First-principles data

formula & space group & system & method & remark & result \\
\hline
KGaSiO4 & P31c, #159 & - & r²SCAN & - & V/N 14.8 Å^3/atom \\
BiPt2O4 & I41/a & - & r²SCAN & - & V/N 12.7 Å^3/atom \\
GaSi2Sb & Pm & - & r2SCAN+rVV10 & - & mass per unit volume 4.25 g/cm³; energy relative to the most stable decomposition products 45 meV per atom; E_coh 3.92 eV atom⁻¹; N(E_F) 0.01 per eV per atom \\
Na2Sn2Se3 & Cc & (11-1) surface & r2SCAN+rVV10 & - & γ_surf 0.36 J/m^2 \\
CrZrO4 & I41md & - & a test of r2SCAN's magnetic order (no splitting calculated) & not an altermagnet & mean AM spin splitting at the HSE06 level 0.000 eV \\
LaTa2NbN6 & Cm & - & r²SCAN & - & E_form -1.35 eV atom⁻¹ \\
CuZrSbO5 & P-1, #2 & - & r2SCAN+rVV10 & - & V/N 11.3 Å^3/atom \\
Al2WO5 & P21/c, #14 & - & r²SCAN & - & calculated energy gap 0.00 eV \\
Ni2ScNbO6 & P-1 & - & r2SCAN+U & - & E_form -2.53 eV atom⁻¹ \\
Bi4B18SeS17 & P1, #1 & - & HSE06 & - & calculated energy gap 0.19 eV \\
MgB2C6 & Pmna, #53 & - & a learned potential, on a structure that the potential relaxed and DFT didn't & - & V_MLIP (MLIP-relaxed geometry, not DFT-relaxed) 9.71 Å^3/atom; ΔE_f with both energy and relaxation from an ML potential instead of DFT -0.039 eV atom⁻¹; MLIP energy above competing phases (MLIP-relaxed structure, no DFT relaxation) 94 meV per atom \\
MgSnSe & P4/nmm, #129 & - & r2SCAN+rVV10 & - & V/N 22.8 Å^3/atom \\
Cu2VO5 & P-1, #2 & - & r²SCAN & - & E_form -1.45 eV atom⁻¹ \\
TiVO3 & R3c, #161 & - & r2SCAN+U & - & maximum altermagnetic spin splitting 0.15 eV; average altermagnetic (AM) splitting of opposite-spin bands 0.023 eV; E(lowest non-altermagnetic order) − E(lowest altermagnetic order) 16.4 meV per magnetic atom \\
K2MnV2O7 & P-421m, #113 & - & r2SCAN+U & - & maximum local magnetic moment 4.01 Bohr magnetons; magnetization 0.00 T; magnetic energy difference ΔE = E_other − E_FM (lowest-energy other order) -1 meV per magnetic atom \\
monoclinic CrS & - & double counting: following, kelvin: 600 & PBEsol+DMFT at 600 K & - & proportion of states on the magnetic ions at the poorer edge of the DMFT band gap, defined as 0 if the gap is absent or set by a broad band 0.00 % \\